compound  method  remark  result
tetragonal Ni₃P(100)/tetragonal K₂HgO₂(001)  r2SCAN+rVV10  this method failed a lab check: work of separation  work of separation 0.773 J/m²
bcc V(110)/monoclinic As₂Se₃(010)  r2SCAN+rVV10  this method failed a lab check: work of separation  work of separation 2.94 J/m²
orthorhombic BaTiO₃(100)/cubic BaSnO₃(100)  r2SCAN+rVV10  -  work of separation 2.83 J/m²; shortest distance across 2.07 Å; interface dipole -2.55 eV
P212121 KAs(001) on F-43m InSb(100)  r2SCAN+rVV10  -  work of separation 0.648 J/m²; shortest distance across 2.78 Å; interface dipole -2.97 eV
hexagonal Nb₄AlC₃(0001)/α-BiNbO₄(010)  r2SCAN+rVV10  this method failed a lab check: work of separation  work of separation 3.24 J/m²
hexagonal TaB₂(0001)/hexagonal Ta₂GaC(0001)  r2SCAN+rVV10  -  work of separation 6.74 J/m²; shortest distance across 3.01 Å; contact potential -0.174 eV
Re(0001) on Mo2N(100) (anti-anatase structure)  r2SCAN+rVV10  -  work of separation 4.29 J/m²; work of adhesion (at most twice the metal's surface energy) 4.29 J/m²; contact angle 70.2 degrees; spacing 2.15 Å
orthorhombic Ru₅Si₃(010)/tetragonal YSi₂(001)  r2SCAN+rVV10  -  work of separation 3.97 J/m²; shortest distance across 2.25 Å; contact potential 0.164 eV
fcc Cu(111)/tetragonal TiSb₂(101)  r2SCAN+rVV10  -  work of separation 2.15 J/m²; shortest distance across 2.44 Å; contact potential 0.609 eV
rhombohedral Ga₇Te₁₀(01-12)/orthorhombic LaScO₃(001)  r2SCAN+rVV10  -  work of separation 0.711 J/m²; shortest distance across 1.84 Å; interface dipole 0.436 eV
orthorhombic CaTiO₃(100)/orthorhombic Si₂N₂O(110)  r2SCAN+rVV10  -  work of separation 1.56 J/m²; shortest distance across 1.67 Å; interface dipole -1.12 eV
orthorhombic Ir₃Si₄(100)/fcc Au(111)  r2SCAN+rVV10  -  work of separation 2.40 J/m²; shortest distance across 2.39 Å; contact potential -0.542 eV
Pnna BiTaO4(010) on C2/c SnNb2O6(100)  r2SCAN+rVV10  -  work of separation 1.71 J/m²; shortest distance across 2.12 Å; interface dipole -1.54 eV
cubic YB₆(110)/tetragonal Zr₂Si(101)  r2SCAN+rVV10  -  work of separation 3.81 J/m²; shortest distance across 1.94 Å; contact potential 2.12 eV
rock-salt NaH(100)/cubic Ge(110), lattice match 2  r2SCAN+rVV10  -  work of separation 0.669 J/m²; shortest distance across 1.57 Å; interface dipole -1.52 eV
tetragonal Cu₂CdSiTe₄(001)/cubic Ge(100)  r2SCAN+rVV10  -  work of separation 0.825 J/m²; shortest distance across 2.33 Å; interface dipole -0.355 eV